Simulation summary

With LAK, we obtain for CaPt₃O₆ (space group #65) a calculated E_gap of 0.35 eV.

Calculations on GeSiN₂O (space group #4) (-1.2% (001) biaxial strain) with DFT-LDA yield a calculated min. direct gap of 4.081 eV.

With SCAN, we obtain for SrScGa₈ (space group #12) a calculated E_gap of 0.00 eV.

Calculations on Mg₃SSe₂ (space group #156) with rev-vdW-DF2 yield a calculated min. direct gap of 2.522 eV.

With DFT (r2SCAN), we obtain for Al5P4As (space group Imm2) (remark: doubtful) an electron effective mass m* of 0.32 m_0.

Calculations on FeAl (space group #221) (uniaxial strain ∥ [001]: -2%) with MACE-MPA-0 (machine-learned potential) yield an elastic strain energy of 2.120 meV atom⁻¹ and a uniaxial stress (+ tensile, − compressive) of -3.120 GPa.

With PW91, we obtain for MnCu₃ (space group #65) (remark: not the ground state) an average DOS within approximately ±0.2 eV of the Fermi level of 0.464 states/eV per atom, a ⟨vF⟩ of 4.378 10⁵ m/s, an electron spin polarization in an energy window around EF of -30.87 % and a maximum atom-resolved spin moment of 3.251 Bohr magnetons.

With DFT (PBE), we obtain for anatase TiO₂ (space group #141) (-1.6% (100) biaxial strain) a direction-averaged hole mass mh (harmonic mean) of 1.458 m_0, an elastic strain energy of 5.703 meV atom⁻¹ and a half-trace of the in-plane stress tensor (compression negative) of -4.821 GPa. Experiment gives unstrained TiO2 (anatase, I41/amd) a hole mass of 0.8 m_e.

Calculations on ordered ZnGa₀.₅In₁.₅O₄ (space group #166) (+2.4% (0001) biaxial strain) with PET-OMat-S (machine-learned potential) yield a cell volume per atom of 13.0 Å³/atom.

With DFT (r2SCAN), we obtain for HfZr3O8 (space group Amm2) a calculated E_gap of 4.69 eV.

Calculations on zinc blende MgSe with DFT (PBE) yield a mass density of 3.190 g/cc, an average nearest-neighbor distance of 2.594 Å, a unit-cell parameter a of 5.991 Å and an average of the 4 shortest interatomic distances from the Mg site of 2.594 Å. In experiments on MgSe (rock salt, Fm-3m), the density is 4.21 g/cm³.

With PBE+D3(BJ), we obtain for ordered In₀.₇₅Ga₀.₂₅Se₀.₇₅S₀.₂₅ (space group #156) a cell volume per atom of 27.3 Å³/atom.

Calculations on Ca₄SbBiO (space group #107) with DFT (PBE) yield an elastic stiffness coefficient c13 of 23.57 GPa, an elastic stiffness coefficient c33 of 59.78 GPa and an elastic stiffness coefficient c44 of 25.91 GPa.

With SevenNet-0+D3(BJ) (machine-learned potential), we obtain for WSeTe (space group #160) a cell volume per atom of 22.5 Å³/atom.

Calculations on skutterudite CeRu₄P₁₂ (at p = 2 GPa) with MACE-MPA-0 (machine-learned potential) yield a lowest optical phonon frequency at Γ (imaginary shown as negative) of 86.82 cm-1.

With DFT (PBEsol), we obtain for Ag2LiCl2Br (space group P3m1) (+3% biaxial strain in the (0001) plane) a unit-cell parameter a of 3.962 Å, a unit-cell parameter c of 9.027 Å, a mass density of 5.054 g/cc, an average nearest-neighbor distance of 2.703 Å, a shortest Cl–neighbor distance in the first coordination shell of 2.629 Å and a longest Cl–neighbour distance in the first coordination sphere of 2.758 Å.

Calculations on TiTaVSi₆ (space group #3) (-1% (100) biaxial strain) with DFT (r2SCAN) yield a cell volume per atom of 13.4 Å³/atom.

With DFT (r2SCAN), we obtain for HfWC (space group #156) a cell volume per atom of 14.0 Å³/atom.

Calculations on RbCa₄AsO₃ (space group #187) (uniaxial strain ∥ [0001]: -0.8%) with DFT (r2SCAN) yield an elastic strain energy of 0.259 meV atom⁻¹ and a uniaxial stress (+ tensile, − compressive) of -0.409 GPa.

With DFT (PBEsol), we obtain for Pb7SeTe6 (space group C2/m) (+1.6% biaxial strain in the (001) plane, other dimensions held) an average nearest-neighbor distance of 3.197 Å, a shortest Pb–neighbor distance in the first coordination shell of 3.126 Å and a longest Pb–neighbour distance in the first coordination sphere of 3.293 Å.

With optB88-vdW, we obtain for ordered Mg₀.₅Hg₀.₅I₂ (space group #115) (-1.5% (001) biaxial strain) (remark: without LO-TO splitting) a highest-frequency Γ mode without LO–TO splitting of 321 cm-1.

Calculations on IrCu₅ (space group #166) (at p = 1.5 GPa) with optB86b-vdW yield an average DOS within approximately ±0.2 eV of the Fermi level of 0.594 states/eV per atom.

With PBE+D3(BJ), we obtain for WMo3S7Se (space group P3m1) (-3% uniaxial strain along [1-100]) a unit-cell parameter a of 3.100 Å, a unit-cell parameter c of 24.42 Å, a mass density of 6.217 g/cc, an average nearest-neighbor distance of 2.389 Å, a shortest S–neighbor distance in the first coordination shell of 2.372 Å and a longest S–neighbour distance in the first coordination sphere of 2.411 Å.

Calculations on BaSr₂Zr₃O₉ (space group #65) with WC (remark: doubtful) yield a direction-averaged hole mass mh (harmonic mean) of 1.214 m_0.